Simulation summary

| crystal | space group | theory | Sr–Bi nearest-neighbor distance [angstrom] | Ba–Bi nearest-neighbor distance [angstrom] | Sr–At nearest-neighbor distance [angstrom] |
|---|---|---|---|---|---|
| BiSrBaAt | R3m | r²SCAN+rVV10 | 3.33 | 3.44 | 3.67 |